crystal, case, method, remark, (0/-1) charge transition level above the VBM of 4H-SiC [eV]
boron substituting for silicon with added hydrogen close to the interface of SiO2 with the (0001) and (000-1) faces of 4H-SiC, "in the 4H-SiC, 3.7 Å away from interface 1 with SiO2, Si face (0001)", DFT-HSE06, one site in one model; one charge is only metastable; this method missed its lab check, 3.51